Calculated properties

| Crystal | Space group | Case | experiment | Theory | Remark | Result |
|---|---|---|---|---|---|---|
| monoclinic Cu2Co2TiSnSe8 | C2/m, monoclinic | - | - | PET-OMat-S (machine-learned potential) | - | elastic Debye temperature 273.6 K |
| CuAsSe2 | - | film, in (100) orientation,, about 8 Å thick (on the ordered crystal's own axes) | - | r2SCAN meta-GGA | - | calculated smallest direct gap 0.682 eV |
| MnRuCoGa | F-43m | - | - | DFT (PBEsol) | - | energy of formation -0.18 eV/atom |
| Ti2WIn | P4/mmm | neutral W-on-In antisite, 32-atom cell | - | r2SCAN meta-GGA | - | density of states within about 0.4 eV of the Fermi level 0.674 states/eV per atom |
| trigonal Rb2LiTiCl6 | P-3m1, trigonal | (10-10) facet, 12.1 Å film | - | DFT (PBEsol) | - | calculated band gap 0.00 eV |
| rhombohedral YNi4GaAl2 | R-3m, rhombohedral | (10-10) facet, 5.8 Å film | - | DFT (PBEsol) | - | density of states within about 0.2 eV of the Fermi level 0.661 states/eV per atom |
| H3OBr | - | neutral H vacancy in a sheet, 35-atom cell | - | HISS | doubtful | ionization energy 8.38 eV |
| monoclinic MgCu8In3 | Cm, monoclinic | Cd_In (next to 12 Cu, 1 In and 3 Mg), 1 in 9 | - | vdW-DF3-opt2 | - | density of states within about 0.4 eV of the Fermi level 0.363 states/eV per atom |
| Pb5SnSe6 | Amm2 | sheet, 2 layers | - | rev-vdW-DF2 | doubtful | hole mass (harmonic mean over directions) 0.228 m_e |
| rhombohedral Ti3VTe6 | R-3, rhombohedral | Zr_Ti (6-fold site), 1 in 12 | - | DFT (PBEsol) | - | density of states within about 0.4 eV of the Fermi level 0.711 states/eV per atom; spin polarisation near the Fermi level 11.93 %; net spin moment of the cell 7.109 μB; largest spin moment on one atom 1.746 μB |
| monoclinic La4Pd2Sn5 | C2/m, monoclinic | (110) facet, 12.9 Å film | - | SOGGA | doubtful: it includes the strain energy of another functional's geometry | surface energy 1.24 J/m2 |
| cubic MgS | I-43m, cubic | - | MgS (cubic, Fm-3m): density = 2.68 g/cm³ (theoretical density) | HSE06 hybrid DFT | - | density 1.645 g/cm³; mean distance to the nearest neighbour 2.386 Å; lattice constant a 7.693 Å; mean distance from S to its 4 nearest neighbours 2.452 Å |